Computed values

Within LAK on r²SCAN geometries, Te-doped 3C-SiC (F-43m) with 6.25% of the C sites substituted (3.0×10²¹ cm⁻³) (periodic array of neutral dopants, at the undoped r2SCAN lattice, no spin-orbit coupling) (remark: the same calculation in HSE06 missed its lab check) is found to have a computed shift in bandgap energy from the undoped to the doped crystal (host-like band edges) of -0.724 eV. Within HSE06 on r²SCAN geometries, 4H-SiC:In (P63mc, [In] = 1.3×10²¹ cm⁻³, 2.78% of C sites) (periodic array of neutral dopants, site beside 4 Si (hexagonal), at the undoped r2SCAN lattice, site symmetry 3m, no spin-orbit coupling) (remark: not checked against measurements; another form is close in energy, and other methods may prefer it) is found to have a computed shift in bandgap energy from the undoped to the doped crystal (host-like band edges) of 0.190 eV. Within TASK on r²SCAN geometries, InAs (F-43m) at a substitutional Se doping level of 6.6×10²⁰ cm⁻³ (As-site dopant fraction x = 3.7%) (periodic array of neutral dopants, at the undoped r2SCAN+rVV10 lattice, no spin-orbit coupling) (remark: the same calculation in HSE06 missed its lab check) is found to have a computed shift in bandgap energy from the undoped to the doped crystal (host-like band edges) of -0.028 eV. 1.56 at.% Tl-substituted Si (Fd-3m, impurity density 7.7×10²⁰ cm⁻³) (periodic array of neutral dopants, at the undoped r2SCAN lattice, no spin-orbit coupling) was studied in HSE06 on r²SCAN geometries (remark: this method missed its lab check), where its computed shift in bandgap energy from the undoped to the doped crystal (host-like band edges) equals -0.222 eV. Within LAK on r²SCAN geometries, 0.463 at.% Sb-substituted Si (Fd-3m, impurity density 2.3×10²⁰ cm⁻³) (periodic array of neutral dopants, at the undoped r2SCAN lattice, no spin-orbit coupling) (remark: the same calculation in HSE06 missed its lab check) is found to have a computed shift in bandgap energy from the undoped to the doped crystal (host-like band edges) of -0.012 eV. heavily tin-doped InP (F-43m, 1.2×10²¹ dopant atoms/cm³ on 6.25% of the indium sites) (periodic array of neutral dopants, at the undoped r2SCAN+rVV10 lattice, no spin-orbit coupling) was studied in r2SCAN meta-GGA (remark: the same calculation in HSE06 missed its lab check), where its computed shift in bandgap energy from the undoped to the doped crystal (host-like band edges) equals -0.116 eV. Within r²SCAN on r²SCAN+rVV10 geometries, phosphorus-doped 2H-WSe2 (P63/mmc) at a doping concentration of 2.0×10²¹ cm⁻³ (6.25% of Se sites) (bulk layered crystal, periodic array of neutral dopants, at the undoped r2SCAN+rVV10 lattice, no spin-orbit coupling) (remark: the same calculation in HSE06 missed its lab check) is found to have a computed shift in bandgap energy from the undoped to the doped crystal (host-like band edges) of -0.271 eV. Sb-doped 3C-SiC (F-43m) with 3.12% of the Si sites substituted (1.5×10²¹ cm⁻³) (periodic array of neutral dopants, at the undoped r2SCAN lattice, no spin-orbit coupling) was studied in HSE06 on r²SCAN geometries (remark: this method missed its lab check), where its computed shift in bandgap energy from the undoped to the doped crystal (host-like band edges) equals -0.060 eV.